Simulation summary

Formula & Case & Method & Remark & Result \\
\hline
Pr-substituted polar orthorhombic Hf$_{0.5}$Zr$_{0.5}$O$_{2}$ with Pr on 6.25% of cation sites and 1.56% of the O sites vacant to compensate it & cell relaxed to zero stress, single Hf$_{15}$Zr$_{15}$Pr$_{2}$O$_{63}$ SQS, all units switched together through Pbcm, oxygen penetrating the cation planes & HSE06 on r²SCAN+rVV10 geometries & not checked against measurements & switching barrier 165.1 meV per formula unit \\
ZrO$_{2}$ in the polar orthorhombic phase (space group Pca2_1, No. 29) with uncompensated V_O on 3.12% of O sites & (111)-oriented film under +2% in-plane biaxial strain, Zr$_{32}$O$_{62}$ cell, homogeneous polarization reversal in which the polar layers become spacers and the spacers become polar & HSE06 on r²SCAN+rVV10 geometries & not checked against measurements & switching barrier 28.3 meV per formula unit \\
polar o-ZrO$_{2}$ co-doped with cation-site Sc (6.25%) and anion-site Cl (3.12%) & zero stress, one Zr$_{30}$Sc$_{2}$O$_{62}$Cl$_{2}$ SQS supercell, best unconstrained minimum-energy path found for switching 32 f.u. & r²SCAN+rVV10 & not checked against measurements & switching barrier 38.8 meV per formula unit \\
polar orthorhombic (Pca21) Hf$_{0.5}$Zr$_{0.5}$O$_{2}$ with Ba on 3.12% of the cation sites and W on 3.12% of the cation sites & zero stress, one Hf$_{15}$Zr$_{15}$BaWO$_{64}$ SQS supercell, best unconstrained minimum-energy path found for switching 32 f.u. & r²SCAN+rVV10 & not checked against measurements & switching barrier 31.2 meV per formula unit \\
Hf$_{0.5}$Zr$_{0.5}$O$_{2}$ in the polar orthorhombic phase (space group Pca2_1, No. 29) with uncompensated V_O on 1.56% of O sites & biaxially strained (-2%) (111) film, single Hf$_{16}$Zr$_{16}$O$_{63}$ SQS, coherent polarization reversal by exchange of the polar and nonpolar spacer layers & LDA & not checked against measurements & switching barrier 45.6 meV per formula unit; energy of the reversed state relative to the start, with the dopants left in place 9.1 meV per formula unit; spontaneous polarization (half the charge switched along c) 60.8 μC/cm² \\
wz-Al$_{0.75}$Sc$_{0.25}$N:Ca,Si with 2.08% Ca and 2.08% Si as percentages of all cation sites & fully relaxed, one Al$_{34}$Sc$_{12}$SiCaN$_{48}$ SQS, uniform switching through the layered hexagonal (P6_3/mmc) structure & r²SCAN+rVV10 & not checked against measurements & switching barrier 131.5 meV per formula unit; energy of the reversed state relative to the start, with the dopants left in place 12.1 meV per formula unit; spontaneous polarization (half the charge switched along c) 117.3 μC/cm² \\
polar orthorhombic (Pca21) HfO2 with Y on 6.25% of the cation sites and compensating vacancies on 1.56% of the O sites & (001) film at -3% biaxial strain, one quasi-random Hf30Y2O63 cell, uniform polarization reversal through the tetragonal structure & r²SCAN+rVV10 & not checked against measurements & switching barrier 69.7 meV per formula unit; energy of the reversed state relative to the start, with the dopants left in place 22.6 meV per formula unit; spontaneous polarization (half the charge switched along c) 57.2 μC/cm² \\
Er-substituted polar orthorhombic ZrO$_{2}$ with Er on 6.25% of cation sites and 1.56% of the O sites vacant to compensate it & (111) film, -2% biaxial strain, Zr$_{30}$Er$_{2}$O$_{63}$ SQS cell, homogeneous polarization switching via Pbcm with O crossing the cation planes & r²SCAN & not checked against measurements & switching barrier 132.5 meV per formula unit; energy of the reversed state relative to the start, with the dopants left in place 7.3 meV per formula unit; spontaneous polarization (half the charge switched along c) 67.0 μC/cm² \\
polar orthorhombic (Pca21) ZrO2 with Be on 3.12% of the cation sites and compensating vacancies on 1.56% of the O sites & (001) film at 0% biaxial strain, one quasi-random Zr31BeO63 cell, lowest unconstrained path found for polarization reversal in 32 formula units & r²SCAN+rVV10 & not checked against measurements & switching barrier 19.5 meV per formula unit \\
Gd-substituted polar orthorhombic HfO$_{2}$ with Gd on 6.25% of cation sites and 1.56% of the O sites vacant to compensate it & (111) film, +3% biaxial strain, Hf$_{30}$Gd$_{2}$O$_{63}$ SQS cell, homogeneous polarization switching via Pbcm with O crossing the cation planes & LDA & not checked against measurements & switching barrier 178.1 meV per formula unit; energy of the reversed state relative to the start, with the dopants left in place -5.0 meV per formula unit; spontaneous polarization (half the charge switched along c) 72.9 μC/cm² \\
wurtzite ZnO with Li on 4.17% of the cation sites and Sc on 4.17% of the cation sites & stress-free, one quasi-random Zn44Li2Sc2O48 cell, lowest unconstrained path found for polarization reversal in 48 formula units & GGA-PBEsol & not checked against measurements & switching barrier 54.7 meV per formula unit \\
Zn-substituted polar orthorhombic Hf$_{0.5}$Zr$_{0.5}$O$_{2}$ with Zn on 3.12% of cation sites and 1.56% of the O sites vacant to compensate it & biaxially strained (0%) (111) film, single Zr$_{16}$Hf$_{15}$ZnO$_{63}$ SQS, coherent polarization reversal by exchange of the polar and nonpolar spacer layers & r²SCAN+rVV10 & not checked against measurements & switching barrier 55.9 meV per formula unit; energy of the reversed state relative to the start, with the dopants left in place 17.4 meV per formula unit; spontaneous polarization (half the charge switched along c) 50.3 μC/cm²; spontaneous polarization (normal to the film) 29.3 μC/cm² \\